{"compound": "thermal ALD of PtSi on Si-terminated PtSi(011) (b < a < c setting) using Pt(PF₃)₄ followed by SiH₃N(CH₃)₂", "system": "doses: 10 Pa for 2 s then 100 Pa for 10 s, with 5 s purges", "method": "a mean-field microkinetic model on rev-vdW-DF2 (worse than guessing on published processes)", "remark": "this model missed its lab check; growth from the precursor alone may be false; saturation is unsure, as dense layers rebuild the surface; no growth of PtSi, with solid C favoured; that may be false, as this functional puts deposition too far uphill; not yet steady", "net Pt atom uptake per ALD cycle at 300 °C [atoms/nm²]": 0.00, "net Si atom uptake per ALD cycle at 300 °C [atoms/nm²]": 0.00}